{"compound": "4H-silicon carbide", "system": "Sc-Cl pair (Sc_Si–Cl_C), 4H polytype, charge -2, on the C site with 4 Si at 1.88 to 1.90 Å and the Si site with 4 C at 1.88 to 1.89 Å, atom: Cl with 3 Si at 2.12 to 2.57 Å and 1 Sc at 2.31 Å, part of the defect", "method": "r²SCAN ΔSCF", "remark": "such values missed their lab check, which had only other elements", "ΔEB(Cl 2p) relative to Cl_C (q = +3) [eV]": -3.08, "initial-state contribution to the Cl 2p core-level shift relative to substitutional Cl on the C site in charge state +3 [eV]": -3.27, "core-hole screening contribution to the Cl 2p binding-energy shift with respect to substitutional Cl_C with charge +3 [eV]": 0.19}